First-principles data

Calculations on triclinic ordered Sn0.5Ge0.5Se0.125S0.125Te0.75 in P-1, triclinic ((001) biaxial strain, ε∥ = +2.4%, ε⊥ = 0) with HSE06 yield a theoretical smallest direct gap of 0.490 eV.

With HSEsol+SOC, we obtain for TlSe-type In0.5Ga0.5Se ((001) biaxial strain, ε∥ = +3.6%, ε⊥ = 0) a theoretical smallest direct gap of 0.324 eV, an energy relative to the unstrained cell of 12.66 meV/atom and a mean in-plane stress, positive in tension of 2.071 GPa.